Simulation summary

r²SCAN molecular dynamics predicts that the recoil ejection of B from the surface of freestanding monolayer h-BN (one trajectory, outermost B atom with 3 B-N bonds to the surface given 20.46 eV at 50° from the outward surface normal, random unshadowed azimuth, cell area 4.06 nm², T = 0 K) has a max. B restoring force of 6.27 eV/Å, a boron height increase Δh at peak force of 1.36 Å, an emission angle with respect to the normal at the moment the boron escapes the surface of 75 °, a lateral kinetic energy of the B atom as it clears the surface of 1.01 eV, a total kinetic energy of the slab atoms at the moment the B comes clear of 1.58 eV and a displacement of the most displaced slab atom as the boron atom clears the surface of 1.03 Å.

TASK on r²SCAN geometries predicts that cadmium-doped InAlP₂ (P-4m2) containing 6.8×10²⁰ cm⁻³ of substitutional Cd_In (6.25% of that sublattice) (neutral dopants arranged periodically in an ordered alloy, fixed undoped r2SCAN cell, without spin-orbit interaction) (remark: the same calculation in HSE06 missed its lab check; the band edge that is followed isn't the host's outermost in this method) has a calculated band gap change of the undoped host at the same hole concentration in a jellium background of 0.032 eV.

HISS predicts that an Ag atom occupying a Cd lattice site (AgCd) in zinc-blende cadmium telluride (total magnetic moment 1 μB for q = 0 and 0 μB for q = -1) (remark: such values missed their lab check) has an energy of the effective phonon mode at charge 0, 1D configuration coordinate for the 0/-1 transition of 7 meV, a Franck–Condon shift dFC in charge state -1, from the geometry of charge state 0 of 0.11 eV, a SHR in charge state -1, from the geometry of charge state 0 of 8.9, an energy of the effective phonon mode at charge -1, 1D configuration coordinate for the 0/-1 transition of 9 meV and a free-to-bound emission linewidth at 0 K (electron capture in charge state 0) of 0.09 eV.

HSE06 gives a Zn atom occupying an Al lattice site neighboring a Li atom occupying an Al lattice site (ZnAl–LiAl) in w-aluminum nitride (most stable geometry for each charge state) (remark: the spin is unsure; its two charges lie on unlike sites or axes; not checked against measurements) a (0/-1) charge transition level above the VBM at -1.5% hydrostatic volume change of 0.910 eV, a (0/-1) charge transition level above the VBM at +1.5% hydrostatic volume change of 0.912 eV, an ε(0/-1) − E_VBM at -2% biaxial (001) strain of 1.091 eV, an ε(0/-1) − E_VBM at +2% biaxial (001) strain of 0.745 eV, a CTL (0/-1) from the valence band edge at -1% strain, [100] uniaxial loading, most favourable orientation of 0.937 eV and a CTL (0/-1) from the valence band edge at +1% strain, [100] uniaxial loading, most favourable orientation of 0.862 eV.

r2SCAN gives an In atom (neighbours O at 2.07, 2.08, 2.09, 2.11 and 2.20 Å; nearest metal In at 2.98 Å; 2.6 Å from the defect) at interstitial H (charge +1; as a hydroxyl; nearest metals In at 2.5 Å, In at 2.6 Å, Ga at 2.9 Å, In at 3.2 Å and In at 3.5 Å) in amorphous InGaZnO4 of low density (5.53 g/cm³) (remark: not checked against measurements; a learned potential made the glass; without the cell's charged background, about 0.2 eV higher per unit of positive charge; with the core hole its sign may differ) an In 1s binding energy shift in the initial-state approximation, relative to the In mean in the pristine film of 0.39 eV and a change in the atom's initial-state In 1s binding energy on introducing the defect of 0.33 eV.

harmonic transition-state theory on r²SCAN+rVV10//rev-vdW-DF2 predicts that the reaction Si2H6* → 2 SiH3* on Si-terminated C54-TiSi2(111) precovered with 15.4 F per nm² (cell cross-section 1.36 nm^2) (remark: the same calculation in rev-vdW-DF2 missed its lab check on clean surfaces' barriers; the surface itself rearranges; the layer rearranges into a lower form than its reference; it may split as it lands; the layer has a lower arrangement that the search missed; counts from the reactant's rearranged layer; the top may be too high, as its layer is in a higher form than the reactant's; may include a further rebuilding of the surface; only an estimate, as no saddle converged) has a lg(k_fwd/s⁻¹) at 200 °C of -19.8, a lg(k_fwd/s⁻¹) at 300 °C of -14.0 and a lg(k_fwd/s⁻¹) at 400 °C of -10.0.

r²SCAN with HSE06 band edges gives a Sb atom occupying a P lattice site (SbP) in InAl₃P₄ (P4̄3m, no. 215) (ordered alloy, at the chemical-potential limit that minimizes the defect formation energy, μ_Sb = 0 eV and μ_P = -0.26 eV referenced to the elements) (remark: not checked against measurements) a defect formation energy at the valence band maximum (q = +1) of 0.81 eV, a defect formation energy at the valence band maximum (q = 0) of 1.01 eV and a ΔHf (EF = E_VBM + Eg/2) of 1.01 eV.

optB88-vdW//rev-vdW-DF2 predicts that CH2OH adsorbed on Ir(111) precovered with 2.9 PF3 per nm² (1.03 nm² cell) (remark: the same calculation in rev-vdW-DF2 missed its lab check on clean surfaces) has a formation energy E_f with respect to gaseous CH₄, H₂O and H₂ of 0.64 eV and a coverage-induced change in adsorption energy from the clean surface (positive if weaker) of -0.09 eV.

HSE06 gives an O vacancy plus 2 H close to the interface between Al₂O₃ and 4H-polytype SiC(0001) (depth 0.8 Å from interface 1 into amorphous Al₂O₃, 4H-SiC Si face (0001)) (remark: one site in one model; the passivant doesn't stay bonded at the defect) a M_tot (spin) for charge state +3 of 1 μ_B and a largest Hirshfeld atomic magnetic moment, on Si, in charge state +3 of 0.48 μ_B.

a mean-field microkinetic model on r²SCAN+rVV10//rev-vdW-DF2 (worse than guessing on published processes) predicts that the CpRh(COD)/HI/H₂ thermal ALD process for Rh on Rh(111) (doses: 10 Pa for 2 s then 100 Pa for 10 s then 100 Pa for 10 s, with 5 s purges, cod: 1,5-cyclooctadiene) (remark: this model missed its lab check; the model has no sink for the precursor's carbon, so any that stays limits growth; the slab's lower magnetic state isn't used; near this end, the cycles swing, perhaps falsely, and their mean is taken) has a T_low of the atomic layer deposition window, scanned from 50 to 400 °C of 225 °C.

ωB97M-V//r²SCAN+rVV10 gives the ligand transfer F* + AlCl(CH3)2 → Cl* + AlF(CH3)2, which hands Cl to a top In atom (originally bonded to 6 F; already with 2 Cl in place of as many F) on (011̄2) surface of InF₃ (1.17 nm^2 surface supercell) (remark: not checked against measurements) an adsorption energy E_ads prior to reaction, with negative values for exothermic adsorption of -2.31 eV.

LAK on r²SCAN geometries gives an O atom (bonded to 2 In and 1 Ga at 1.81 to 2.10 Å) in a-In-Ga-O (cation ratio In:Ga = 1:1) (quenched structure 7, no defects) (remark: such values missed their lab check; a learned potential made the glass) a ¹⁷O quadrupole coupling C_Q (eQV_zz/h) of 4.57 MHz.

r²SCAN ΔSCF gives a P atom occupying a Si lattice site neighboring a La atom occupying a Zr lattice site (PSi–LaZr) in zircon-type ZrSiO₄ (charge -2, atom: P with 3 O at 1.56 to 1.58 Å and 1 Si at 2.30 Å, part of the defect) (remark: such values missed their lab check, which had only other elements) a P 2p XPS chemical shift vs. P on the Si site (q = +1) of -3.02 eV, a P 2p initial-state CLS vs. P_Si (q = +1) of -2.70 eV and a core-hole screening contribution to the P 2p binding-energy shift with respect to substitutional P_Si with charge +1 of -0.32 eV.

r2SCAN predicts that Os migration by the vacancy mechanism in W (Pm-3n) (on W's site, paired with a vacancy of W) has a Bader atomic charge of osmium in the transition-state configuration of -0.90 e, a magnetic moment of Os at the transition state of 0 μ_B, a relaxation volume ΔV_rel at the transition state of -7.1 Å3 and a nearest osmium-tungsten distance at the transition state of 2.50 Å.

rev-vdW-DF2 gives cyclo[CCCH2CCHCHCHCH] adsorbed on Al/Cu-terminated θ-CuAl2(101) (remark: this method missed its lab check) a ΔEf [CH₄(g)/H₂(g) reference] of 10.41 eV.

r²SCAN+rVV10 gives the etch step Br2(g) → Br (held as an anion, near the surface but with no covalent bond to it) + Br (on a further Si and its neighbour Si), with the surface's Si-Si parted (the first reaction of Br2 near the Si-Si dimer bond of (*Si)2(*SiH)SiBr) on hydrogen-passivated Si(100)-2×1 surface with one hydrogen atom on each dimer atom (supercell cross-section 1.18 nm²) (remark: so low a frequency is only rough) a lower limit on the imaginary-mode frequency νi at the saddle point of 48 1/cm.

r²SCAN on r²SCAN+rVV10 geometries predicts that a C atom (bonded to 3 H and C; C-C 1.52 Å) of intact adsorbed Hf(OEt)4 on bare Mo(110) surface (adsorbate coverage of 0.65 per nm²) (remark: a charge-transfer final state, so the main line may lie higher) has a net Bader charge of the core-ionized carbon atom, core-hole charge included of -1.11 e and a screening electrons gained by the adsorbate with the core hole (Bader count, which overstates charge transfer) of 0.43.

HSE06 on r²SCAN geometries predicts that an O atom (bonded to 3 Ga; 2.61 Å from the defect) at interstitial H (charge -1; as H on metal; nearest metals Ga at 1.6 Å, In at 2.0 Å, In at 3.3 Å, Ga at 3.4 Å and Ga at 3.5 Å) in a-In-Ga-O (cation ratio In:Ga = 1:5) (remark: such values missed their lab check; a learned potential made the glass; usually not the lowest form at this charge) has a ¹⁷O quadrupole coupling C_Q (eQV_zz/h) of 5.43 MHz.

harmonic transition-state theory on r²SCAN+rVV10//rev-vdW-DF2 gives the reaction Ru(EtCp)2* → Ru(cyclo[C(CHCH3)CHCHCHCH])(EtCp)* + H* on Ru(0001) precovered with 7.5 CO per nm² (cell cross-section 1.59 nm^2) (remark: the same calculation in rev-vdW-DF2 missed its lab check on clean surfaces' barriers; may be too fast, as any rise to the separated fragments isn't counted) a lg(k_fwd/s⁻¹) at 200 °C of 9.2, a lg(k_fwd/s⁻¹) at 300 °C of 9.9 and a lg(k_fwd/s⁻¹) at 400 °C of 10.3.

r²SCAN with semicore states gives the 60 In atoms in a-In-Zn-O (cation ratio In:Zn = 5:1) (quenched structure 5, no defects) (remark: such values missed their lab check, which had only other elements; a learned potential made the glass) a mean absolute C_Q(¹¹⁵In) (all sites) of 221 MHz, a magnitude of the ¹¹⁵In quadrupole coupling constant C_Q averaged over the 26 atoms with 5 O nearest neighbors of 235 MHz and a magnitude of the ¹¹⁵In quadrupole coupling constant C_Q averaged over the 32 atoms with 6 O nearest neighbors of 201 MHz.

PBE0-D3(BJ) on r²SCAN+rVV10 geometries gives the reaction B-N + CH3OH → B-OCH3 + H-N of one molecule with one B-N bond in a-SiBCN (8 at.% H, Si₂₈B₂₄N₅₄C₈H₁₀ supercell) (at one 1.47 Å bond selected for low product energy, attacked B coordinated by 3 N, leaving N by 3 B, B–N–B angles of 96° and 118° to the breaking bond) (remark: the same calculation in r2SCAN+rVV10 missed its lab check on reaction energies; the glass is a bond-switching model; this glass's gap and easiest reactions may be those of defects; the molecule splits at another bond first; the attacked bond doesn't fully break) an energy change on reaction, starting from the free gas and the gas-free glass (negative when favoured) of -2.61 eV.

HSE06 on r²SCAN+rVV10 geometries predicts that a free-standing (101) film of 8 cation layers cut from polar orthorhombic (Pca21) Hf0.5Zr0.5O2 (polar axis c, Hf and Zr in alternate planes, with 3 × (O replaced by NH) on each face per 37 Å² cell) (remark: not checked against measurements; the bare film is only metastable; it may have no barrier to the lower form; sensitive to the arrangement of H; only metastable) has an ionisation potential shift relative to the clean slab (measured from the bulk valence band maximum, averaged over the two faces) of -0.87 eV.

r²SCAN+rVV10 predicts that tetragonal (P42/nmc) HfO₂ co-doped with 3.12 at.% Al and 3.12 at.% P (cation basis) (stress-free, Hf₃₀AlPO₆₄ SQS supercell, one configuration) (remark: the tetragonal cell is distorted, and is tetragonal only on average) has a mean Z* of Al of 3.29 e, a mean Z* of Hf of 5.22 e, a mean Z* of P of 4.16 e and a mean Z* of O of -2.57 e.

r²SCAN+rVV10 predicts that a short-circuited RuAl(110)/Hf₀.₅Zr₀.₅O₂(001)/RuAl(110) capacitor with a ferroelectric Pca2_1 film (8 cation planes thick, ordered alloy, CsCl-type RuAl strained to fit the film, abrupt single-domain model, polarization counted from cubic fluorite, with 1/2 O added and 1/2 H added for each outermost cation at its top interface, polarized toward the top interface, at the interface that the polarization points away from) (remark: not checked against measurements) has an area-normalised count of contacts from film zirconium to electrode aluminum of 2.5 per nm², a minimum distance between Zr in the film and Al in the electrode of 2.95 Å, a mean interfacial bond length between film Zr and electrode Al of 2.98 Å, an area-normalised count of contacts from film hafnium to electrode aluminum of 5.0 per nm², a minimum distance between Hf in the film and Al in the electrode of 3.08 Å and a mean interfacial bond length between film Hf and electrode Al of 3.24 Å.

r2SCAN predicts that Ta-vacancy-assisted migration of Ta-site Ni in θ-tantalum nitride (path: the lowest for long-range travel within one plane) (remark: a rival form or path lies close; not checked against measurements) has a lowest principal value of the elastic dipole difference, saddle point minus orientation-averaged ground state (positive = expansive) of -9.0 eV, an intermediate principal value of the saddle-point elastic dipole tensor relative to the orientation-averaged ground state (positive = expansive) of 1.8 eV and a largest principal value of the saddle-point elastic dipole tensor relative to the orientationally averaged ground-state dipole tensor (positive for lattice expansion) of 14.7 eV.

PBEsol on r²SCAN geometries gives Rh hopping between interstitial positions in zirconium disilicide (Cmcm, no. 63) (c < a < b setting) (remark: not checked against measurements) a migration barrier Em (∥ [100]) of 3.01 eV, an in-plane migration barrier, (010) plane of 3.11 eV, an upper-bound activation energy for migration in three dimensions of 5.68 eV and a highest saddle-point energy along the Rh diffusion path relative to bulk Rh of 1.86 eV.

B3LYP-D4/C-PCM gives the wet-etch step in which aqueous HF₂⁻ and NH₄⁺ together break the In-O bond of the In₂O₃ model In(OH)₂(H₂O)-OIn(OH)₂(H₂O) (3 additional explicit water molecules, 1 M preassociated etchant, incoming ligand binds to the metal first) (remark: this method missed its lab check; the metal has fewer neighbors than in many solids, so may react far more easily than its film; the metal may hold too few waters; ωB97M-V's barriers on metals are below measured ones; forms with a further bridge, which can be much lower, were left out) a rise in G at 25 °C evaluated between the same two points as the ωB97M-V barrier of 45.9 kJ mol⁻¹.

ωB97M-V/SMD//B3LYP-D4 gives the aqueous oxidation of the Si-C bond of Si(OH)F₂-CH₃ (a cluster model of a low-k organosilicate) by HO₂⁻ (reactants plus 3 explicit H2O, etchant conc. 1 M, multistep oxidative route) (remark: this method missed its lab check; probably too high, as this functional overestimates saddles with a long O-O bond) a gas-phase electronic term ΔE‡_gas of the Gibbs energy of activation at 25 °C of 132.0 kJ mol⁻¹, a solvation part of ΔG_act (continuum model, T = 25 °C) of -11.0 kJ mol⁻¹, a zero-point energy contribution to the Gibbs free energy of activation at 25 °C of -6.9 kJ mol⁻¹, a thermal enthalpy component of the free energy barrier at 25 °C of -0.7 kJ mol⁻¹ and an entropic contribution (−TΔS‡) to the Gibbs free energy of activation at 25 °C of 3.6 kJ mol⁻¹.

RPBE//r²SCAN+rVV10 predicts that the ligand transfer F* + CF3COOH → CF3COO* + HF, which hands CF3COO to a top Zn atom (originally bonded to 4 F and 1 O) on fluorinated wurtzite ZnO(10-10), with 11.9 F per nm² (1.34 nm² cell) (remark: not checked against measurements; the product has a lower form; the surface is metastable, as it has a lower form) has a ΔE_rxn (separated reactants → separated products) of 0.24 eV and a desorption energy of the volatile product of 0.10 eV.

r2SCAN gives In_Hf near the a-HfO₂/a-InGaZnO₄ interface (1.5 Å from interface 1 in a-HfO₂, coordinated by 6 O) (remark: one site in one model; a metastable level in HSE06; includes a wider rearrangement of the stack; involves a charge at which the stack's own anions bond to each other; not converged with the cell's size; the same calculation in HSE06 missed its lab check) a thermodynamic charge-state transition energy (+1/0) measured from the valence band top of amorphous InGaZnO₄ of 1.01 eV.

HSE06 on r²SCAN+rVV10 geometries predicts that P42/nmc-phase Hf₀.₅Zr₀.₅O₂ whose cation sites are 12.5% La and whose O sites are 3.12% vacant, the vacancies compensating the dopant (in-plane lattice fixed to the polar phase's (001) plane at +2% biaxial strain, most stable orientation of this phase, one Hf₁₄Zr₁₄La₄O₆₂ special quasirandom structure) (remark: the same calculation in r2SCAN+rVV10 missed its lab check; the polar phase is strongly distorted; the tetragonal cell is distorted, and is tetragonal only on average) has an energy above the polar Pca2_1 film of 1.7 meV per formula unit.

binary-encounter-Bethe (BEB) theory on G0W0 levels//ωB97X-D3(BJ) gives gaseous Zr(OMe)4(SMe2) (name: (dimethyl sulfide)tetramethoxozirconium) (remark: not checked against measurements) a peak value of the total electron ionisation cross-section Q_ion of 35.6 Å² and an electron impact energy at maximum σ_ion of 76 eV.